DFT results

Within r2SCAN+rVV10, a surface Al atom (bonded to 6 Ru and 4 Al, and to I of the adsorbate; 0.1 Å below the adsorbate-free surface's top heavy atom; one of 2 alike) beside intact adsorbed SiI4 on bare (110) face of RuAl (adsorbed at a surface density of 1.00 × 10¹⁴ per cm²) (remark: at best metastable, as a reacted form is lower) is found to have a shortest bond length Al-Ru of 2.50 Å, a longest bond length Al-Ru of 2.64 Å, a shortest bond length Al-Al of 2.83 Å, a longest bond length Al-Al of 2.98 Å and a bond length Al-I (to the adsorbate) of 2.84 Å.